Computed values

* Hf3Zn2Al4 (space group C2/m): r²SCAN V/N 17.1 Å^3/atom
* La2Ir2Si2B (space group C2/m): r²SCAN V/N 19.6 Å^3/atom
* LaSnBi3 (space group Pbcm): r²SCAN+rVV10 V/N 31.4 Å^3/atom
* Th2RuIr3Si4 (space group P-4m2): r²SCAN V/N 17.3 Å^3/atom
* RbTlBr2 (space group P4/mmm): r²SCAN+rVV10 V/N 32.1 Å^3/atom
* CaAgSi2 (space group Pnma): r²SCAN V/N 20.0 Å^3/atom
* Sr3InBi3 (space group Pnma): r²SCAN+rVV10 V/N 36.2 Å^3/atom
* BaSrCu3AmO7 (space group Pmm2): r²SCAN+U V/N 13.2 Å^3/atom
* PbCuHgO4 (space group Imma): r²SCAN+U V/N 13.8 Å^3/atom
* K2HgPo (space group Fm-3m): r²SCAN+rVV10 V/N 36.0 Å^3/atom
* Li3At2Cl (space group Imm2): r²SCAN+rVV10 V/N 29.6 Å^3/atom
* VFe5Ni6 (space group C2/m): r²SCAN V/N 11.3 Å^3/atom
* Hf3C2 (space group Fddd): r²SCAN V/N 14.9 Å^3/atom
* Sc5ZrRh6 (space group Cmmm): r²SCAN V/N 16.8 Å^3/atom
* CoAuGe2 (space group R-3m): r²SCAN V/N 16.1 Å^3/atom
* Na2Ba(SeO3)2 (space group P-1): r²SCAN V/N 16.9 Å^3/atom
* Rb3CaGe2Cl9 (space group P-3m1): r²SCAN+rVV10 V/N 29.0 Å^3/atom
* Zr4C3P (space group P63/mmc): r²SCAN V/N 14.4 Å^3/atom
* KLi2YCl6 (space group R3): r²SCAN+rVV10 V/N 24.0 Å^3/atom
* Na3Cd2Cl7 (space group Cmc21): r²SCAN V/N 24.0 Å^3/atom
* BaCaCuGe2Si (space group Fmmm): r²SCAN V/N 23.8 Å^3/atom
* RbK(OH)2 (space group I4/m): r²SCAN V/N 14.2 Å^3/atom
* Sc2Cu2Ge3 (space group Cmcm): r²SCAN V/N 16.4 Å^3/atom
* Na3Ba(O2)4 (space group I4/mmm): r²SCAN V/N 14.1 Å^3/atom